Calculated properties

(11-20) Ca4PdAu2Ag surface in R-3m, rhombohedral, 7.6 Å film | GGA-PBEsol | work function φ 3.0 eV
LaZn2As2, (10-11) thin film, about 10 Å thick (on the ordered crystal's own axes), with Ga for the outermost Zn | HLE17 | work function φ 4.2 eV
(11-20) MgSc2Pd4Sn surface in R-3m, rhombohedral, 9.1 Å film | vdW-DF2 | work function φ 4.2 eV
(001) Ag2Cu3Al surface in P2/m, monoclinic, 13.1 Å film | r2SCAN+SOC | work function φ 4.7 eV